r²SCAN predicts that a pair made of a Zr-on-Al substitution and a Si-on-Al substitution (Zr_Al–Si_Al) in alpha-Al₂O₃ (R3̄c) (q = 0, point group C3) has a mean Si–O distance (defect Si to 3 O neighbours) of 1.717 angstrom and a total spin moment m_spin of 0 μ_B.

r²SCAN gives a pair made of a Si-on-Hf substitution and an Al-on-Zr substitution (Si_Hf–Al_Zr) in ordered Hf₀.₅Zr₀.₅O₂ (Pc) (polar orthorhombic phase, alternating Hf and Zr (001) layers, charge state -1, C1 symmetry) an average distance between the defect Si and its 3 neighbouring O atoms in a supercell of 96 lattice sites sampled at a single k-point of 1.753 angstrom and a total spin moment m_spin of 0 μ_B.

HSE06 at r²SCAN's lattice predicts that a pair made of a Si-on-Ga substitution and a N-on-O substitution (Si_Ga–N_O) in beta-Ga₂O₃ (C2/m) (charge state 0, occupying a 4-coordinated O site and a 4-coordinated Ga site, Cs point symmetry) has a mean Si–O distance (defect Si to 3 O neighbours) of 1.669 angstrom and a length of the defect's N-Si bond of 1.710 angstrom.